Simulation summary

Formula; Symmetry; System; Functional; Remark; E − EFM (FM-initialized reference) [meV per Mn atom]
SrMn2As2; P-3m1; antiferromagnetic order between adjacent (11-20) planes; GGA-PBEsol; doubtful; -148.8
MnB4; Immm; antiferromagnetic order between adjacent (001) planes; GGA-PBE; doubtful: it includes the strain energy of another functional's geometry; -9.24
CdMnSSe; P3m1; spin polarisation off; TPSS; doubtful: it includes the strain energy of another functional's geometry; 1921
MnSbS2Br; C2/m; no spin; GGA-PBE; doubtful: it includes the strain energy of another functional's geometry; 1360
BiMn2SbO6; R3; antiferromagnetic order between adjacent (0001) planes; SCAN; doubtful: it includes the strain energy of another functional's geometry; 68.43
Mn3InC; Pm-3m; spin polarisation off; PW91; doubtful: it includes the strain energy of another functional's geometry; 256.5
Mn2GaSi; Pmn21; spins alternating (100) planes; AM05; doubtful: it includes the strain energy of another functional's geometry; 22.14
MnC2O6; P2_1/c; spin polarisation off; PBE+D3(BJ); -; 1699
MnPtGe; P6_3/mmc; spin polarisation off; GGA-PBE; -; 964.7
cubic Mn3Ga; Fm-3m; no spin; DFT-LDA; doubtful: it includes the strain energy of another functional's geometry; -14.52
KMnH3; Pm-3m; spin polarisation off; GGA-PBE; doubtful: it includes the strain energy of another functional's geometry; 1432
ordered MnS0.5Se0.5; R-3m; spin polarisation off; RPBE; doubtful: it includes the strain energy of another functional's geometry; 974.9